a capacitor stack at 0 V (film: wurtzite Zn0.67Mg0.33O (0001), both electrodes: Ti-terminated TiB2 (0001)) (8 cation planes thick, ordered alloy with zigzag chains of the rarer cation, AlB2-type TiB2 strained to fit the film, single domain) was studied in r2SCAN+rVV10 (remark: not checked against measurements; the electrode is strained by up to 7.3%; an interface reacted), where its out-of-plane strain at the film center relative to bulk with the same in-plane lattice parameters equals 0.6 %.